DFT results

r²SCAN+D3(BJ) predicts that C6H4F8N2O6 (space group P-1) (remark: doubtful) has a harmonic mean of the directional hole effective masses of 5.860 mₑ.
TASK gives Rb₂LiAuH₆ (space group I4/mmm, tetragonal) a harmonic mean of the directional hole effective masses of 1.101 mₑ.
DFT (LDA) gives C₂H₈ClNOGe (space group P1̄, triclinic) (remark: doubtful) a harmonic mean of the directional hole effective masses of 5.132 mₑ.
HLE16 gives β-Li₃N (shear strain of +1.5% between the [112̄0] and [11̄00] directions) a harmonic mean of the directional hole effective masses of 1.286 mₑ.
r²SCAN+D3(BJ) gives C₁₀H₂₀MgO₁₂ (space group P1̄, triclinic) (at 1 GPa) a harmonic mean of the directional hole effective masses of 4.015 mₑ.
DFT (r2SCAN) predicts that B-Nb₂O₅ has a harmonic mean of the directional hole effective masses of 3.266 mₑ.
DFT (r2SCAN) gives Pb₃CdS₂Se₂ (space group R3m, rhombohedral) (ε_biax = -2.25% in the (112̄0) plane) a harmonic mean of the directional hole effective masses of 0.303 mₑ, a strain energy per atom of 7.605 meV per atom and a ⟨σ∥⟩ (tension positive) of -2.061 GPa.
rev-vdW-DF2 predicts that Hf₄ZrS₁₀ (space group C2/m, monoclinic) (shear strain of +4.5% between the [010] and [001] directions) has a harmonic mean of the directional hole effective masses of 0.719 mₑ, a strain energy per atom of 7.265 meV per atom and a shear stress of 2.344 GPa.
AK13 gives beta-SnSe (ε_biax = -1.5% in the (001) plane) a harmonic mean of the directional hole effective masses of 0.150 mₑ. In experiments on unstrained SnSe (orthorhombic, distorted NaCl, Pnma), the hole mass is 0.15 m_e.
rSCAN predicts that ZrSn₄S₄Se₆ (space group P3m1, trigonal) has a harmonic mean of the directional hole effective masses of 0.592 mₑ.
DFT (r2SCAN) predicts that Ca₂Pd₂TeSeO₁₂ (space group C2, monoclinic) (remark: doubtful) has a harmonic mean of the directional hole effective masses of 4.637 mₑ.
DFT (PBEsol) predicts that Al₂Ge₂O₇ (space group C2/c, monoclinic) (remark: doubtful) has a harmonic mean of the directional hole effective masses of 4.570 mₑ.
AM05 predicts that rutile SnO₂ (space group P4₂/mnm, tetragonal) (+3% biaxial strain parallel to (100), zero out-of-plane strain) (remark: doubtful: the gap is so narrow that the bands may be inverted) has a harmonic mean of the directional hole effective masses of 2.143 mₑ.
WC gives B₄N₃P (space group Amm2, orthorhombic) a harmonic mean of the directional hole effective masses of 0.294 mₑ.
SCAN gives PbTaNO₂ (space group P4/mmm, tetragonal) (with the lattice vectors of BaTaNO₂) a harmonic mean of the directional hole effective masses of 0.365 mₑ.
r²SCAN+rVV10 predicts that wolframite-type MgMoO4 (space group P2/c) (remark: doubtful) has a harmonic mean of the directional hole effective masses of 2.945 mₑ.
DFT (PBEsol) gives K₂SrMnV₂O₈ (space group P3̄m1, trigonal) (remark: doubtful) a harmonic mean of the directional hole effective masses of 6.264 mₑ.
DFT (r2SCAN) gives higher manganese silicide Mn₄Si₇ a harmonic mean of the directional hole effective masses of 1.942 mₑ.
DFT (r2SCAN) gives InF3 (space group R-3c) (-3% biaxial strain in the (0001) plane, other dimensions held) (remark: doubtful) a harmonic mean of the directional hole effective masses of 3.308 mₑ.
GLLB-SC gives InGaAl₈As₄P₆ (space group Pm, monoclinic) (ε_biax = -1.5% in the (001) plane) a harmonic mean of the directional hole effective masses of 0.334 mₑ.
DFT (r2SCAN) gives Ge4RuP4 (space group P1) (-0.75% uniaxial strain along [100]) a harmonic mean of the directional hole effective masses of 1.071 mₑ, a strain energy per atom of 0.543 meV per atom and a tension-positive uniaxial stress of -1.175 GPa.
DFT (r2SCAN) predicts that Sn₂Pb₂SSe₃ (space group P3m1, trigonal) (at 3 GPa) has a harmonic mean of the directional hole effective masses of 0.188 mₑ.
r²SCAN+rVV10 gives Ti₂Fe₂Rh₂GaAl (space group P4̄m2, tetragonal) (remark: doubtful: the gap is so narrow that the bands may be inverted) a harmonic mean of the directional hole effective masses of 0.203 mₑ.
DFT (PBEsol) predicts that Cu₂Ga₂Se₂TeS (space group P1, triclinic) has a harmonic mean of the directional hole effective masses of 0.149 mₑ.
DFT (PBEsol) predicts that Cs₂SCl₂Br₄ (space group I4/mmm, tetragonal) (remark: doubtful) has a harmonic mean of the directional hole effective masses of 0.951 mₑ.
WC predicts that Mg₂ZnSe₂Te (space group Cmc2₁, orthorhombic) has a harmonic mean of the directional hole effective masses of 0.429 mₑ.
DFT (r2SCAN) gives CaB₂Se₄ (space group I4/m, tetragonal) (with the lattice vectors of CaB₂S₄) a harmonic mean of the directional hole effective masses of 0.635 mₑ.
DFT (PBEsol) gives chalcopyrite AgInS2 (space group I-42d) (remark: doubtful: the gap is so narrow that the bands may be inverted) a harmonic mean of the directional hole effective masses of 0.142 mₑ.
DFT (LDA) predicts that CuMn₂InS₄ (space group I4̄2m, tetragonal) (with the lattice vectors of CuMn₂InSe₄) (remark: doubtful) has a harmonic mean of the directional hole effective masses of 1.509 mₑ.
GLLB-SC gives CdZnTe₂ (space group P4̄m2, tetragonal) ([110] axis strained uniaxially by +3%) a harmonic mean of the directional hole effective masses of 0.203 mₑ.
HLE17 gives W2TiS5Te (space group Cm) a harmonic mean of the directional hole effective masses of 2.137 mₑ.
r²SCAN+D3(BJ) gives C₂H₁₂Ga₂N₂ (space group P2₁/c, monoclinic) (at 1.5 GPa) (remark: doubtful) a harmonic mean of the directional hole effective masses of 2.279 mₑ.